DFT (PBE) run on Cu2PtRh [P4/mmm] (remark: doubtful: it includes the strain energy of another functional's geometry) finished: formation energy from the elements = 0.06 eV atom⁻¹
MACE-MPA-0 (machine-learned potential) run on MoNb2CN2 [P-6m2] finished: formation energy from the elements = -0.55 eV atom⁻¹
PW91 run on Al2GaAsSb2 [I-4m2] finished: formation energy from the elements = -0.28 eV atom⁻¹
DFT (PBEsol) run on ordered Na1.5Li0.5Te [Pn-3m] finished: formation energy from the elements = -0.89 eV atom⁻¹
SevenNet-0 (machine-learned potential) run on MoNb3N4 [P-6m2] finished: formation energy from the elements = -0.78 eV atom⁻¹
DFT (PBEsol) run on W2PbBaO8 [I-4] finished: formation energy from the elements = -2.32 eV atom⁻¹
r2SCAN meta-GGA run on CdPb2Te3 [P-3m1] finished: formation energy from the elements = -0.47 eV atom⁻¹
DFT (PBEsol) run on ordered In0.5Al0.5N [P3m1] finished: formation energy from the elements = -0.66 eV atom⁻¹
DFT (PBEsol) run on AlTa3C [Pm-3m] finished: formation energy from the elements = -0.14 eV atom⁻¹
DFT (PBE) run on SnCd3Te4 [P4/mmm] finished: formation energy from the elements = -0.29 eV atom⁻¹
SCAN run on Ni2LuGe2 [I4/mmm] (remark: doubtful: it includes the strain energy of another functional's geometry) finished: formation energy from the elements = -0.71 eV atom⁻¹
DFT (PBEsol) run on NiAs-type MgSe [P63/mmc] finished: formation energy from the elements = -1.25 eV atom⁻¹; vs experiment: MgSe (NaCl type (B1), Fm-3m): formation enthalpy = -1.41 eV/atom (298 K)